| crystal | functional | remark | result |
|---|---|---|---|
| CCHCHC* → 2 CHC* on Si-terminated NbSi2(10-12) | rev-vdW-DF2 | this method missed its lab check | forward activation barrier from the adsorbed reactant 1.58 eV |
| the reaction CH2NH2* → CHNH2* + H* on N/Ti-terminated TiN(100) | optB88-vdW//rev-vdW-DF2 | the same calculation in rev-vdW-DF2 missed its lab check | forward activation barrier from the adsorbed reactant 1.64 eV |
| dissociation of adsorbed CH3CH(C)CH3 into adsorbed CH3C(C)CH3 and an adsorbed H atom on Al-terminated γ-TiAl(110) | optB88-vdW//rev-vdW-DF2 | the same calculation in rev-vdW-DF2 missed its lab check | forward activation barrier from the adsorbed reactant 0.84 eV |
| the reaction Zn(N(CH3)2)* → Zn* + N(CH3)2* on W(110) | r2SCAN+rVV10//rev-vdW-DF2 | the same calculation in rev-vdW-DF2 missed its lab check | forward activation barrier from the adsorbed reactant 0.16 eV |
| reaction Si(CH3)(N(C(CH3)(NCH3))(CH3))* → SiN(C(CH3)(NCH3))(CH3)* + CH3* on Ir(111) | optB88-vdW//rev-vdW-DF2 | the same calculation in rev-vdW-DF2 missed its lab check | forward activation barrier from the adsorbed reactant 1.60 eV |
| the reaction AlH(N(CH3)2)2* → Al(N(CH3)2)2* + H* on Al-terminated θ-CuAl2(001) | rev-vdW-DF2 | this method missed its lab check | forward activation barrier from the adsorbed reactant 0.83 eV; apparent activation energy relative to the gas-phase reactant -1.84 eV |
| SiHN(CH3)2(ads) → SiN(CH3)2(ads) + H(ads) on Si-terminated CoSi2(111) | RPBE//rev-vdW-DF2 | - | forward activation barrier from the adsorbed reactant 0.75 eV |
| the reaction Ta(NH3)Cl4* → Ta(HCl)(NH2)Cl3* on N-terminated ε-TaN(10-11) | rev-vdW-DF2 | this method missed its lab check; only an estimate, as no saddle converged; further bonds break past the saddle | forward activation barrier from the adsorbed reactant 1.85 eV |